DFT results

CrCo5, (100)-oriented film, ~7 Å thick ({110} of the parent cubic lattice), outermost Co replaced by Rh; BEEF-vdW (remark: doubtful); density of states within about 0.2 eV of the Fermi energy: 1.316 states/eV per atom; spin polarisation near the Fermi level: -40.30 %; largest single-site spin moment (m_max): 1.471 μ_B
TaW3, (010)-oriented film, thickness ≈ 9 Å, indexed as {110} in the underlying cubic cell; DFT (r2SCAN); density of states within about 0.2 eV of the Fermi energy: 0.636 states/eV per atom
(100)-oriented tetragonal YFeSi surface (P4/nmm), 10.0-Å-thick slab; DFT (PBEsol); density of states within about 0.2 eV of the Fermi energy: 0.941 states/eV per atom; spin polarisation near the Fermi level: -40.16 %; largest single-site spin moment (m_max): 1.383 μ_B
monoclinic Hf2ZrTaS8 (C2/m), 2D slab, 1L; rev-vdW-DF2; density of states within about 0.2 eV of the Fermi energy: 0.392 states/eV per atom
(010)-oriented orthorhombic Sn3Ge5C2 surface (Imm2), 7.7-Å-thick slab; rev-vdW-DF2; density of states within about 0.2 eV of the Fermi energy: 0.410 states/eV per atom
tetragonal FePt4 (I4/m); hybrid DFT (HSE06); density of states within about 0.2 eV of the Fermi energy: 0.635 states/eV per atom; spin polarisation near the Fermi level: -51.26 %; largest single-site spin moment (m_max): 3.735 μ_B
(100)-oriented tetragonal SrPd2Au4 surface (I4/mmm), 3.5-Å-thick slab; DFT (r2SCAN); density of states within about 0.2 eV of the Fermi energy: 0.607 states/eV per atom
Ba2Au2Sn (Immm); DFT (PBEsol); density of states within about 0.2 eV of the Fermi energy: 0.337 states/eV per atom; shear modulus (VRH average): 19.52 GPa; Young's modulus (Voigt–Reuss–Hill average): 51.60 GPa; Voigt-Reuss-Hill Poisson ratio ν_VRH: 0.322; polycrystalline longitudinal sound velocity: 2.875 km s⁻¹; S-wave velocity of the polycrystalline material: 1.473 km s⁻¹
Zr2TiIr2In3 (Amm2), (010) surface, 12.9 Å film; DFT (LDA); density of states within about 0.2 eV of the Fermi energy: 0.606 states/eV per atom
BaCu4P2 (R-3m); hybrid DFT (HSE06); density of states within about 0.2 eV of the Fermi energy: 0.141 states/eV per atom
(11-20)-oriented hexagonal TaMoN2 surface (P-6m2), 4.3-Å-thick slab; r2SCAN+SOC; density of states within about 0.2 eV of the Fermi energy: 0.520 states/eV per atom
rhombohedral Pd2Te3 (R-3m); optPBE-vdW; density of states within about 0.2 eV of the Fermi energy: 0.413 states/eV per atom
(10-10)-oriented NiAs-type niobium monosulfide surface, 8.5-Å-thick slab; HSE12s; density of states within about 0.2 eV of the Fermi energy: 0.412 states/eV per atom
Zr2Ni3Sn2 (R3m), (11-20) surface, 8.7 Å film; HISS; density of states within about 0.2 eV of the Fermi energy: 0.370 states/eV per atom
Ag3Cu7 (P4mm); DFT (r2SCAN); density of states within about 0.2 eV of the Fermi energy: 0.290 states/eV per atom
Co5Pt4, (110)-oriented film, thickness ≈ 11 Å, indexed as {100} in the underlying cubic cell; hybrid DFT (HSE06); density of states within about 0.2 eV of the Fermi energy: 0.331 states/eV per atom; spin polarisation near the Fermi level: -31.62 %; largest single-site spin moment (m_max): 2.336 μ_B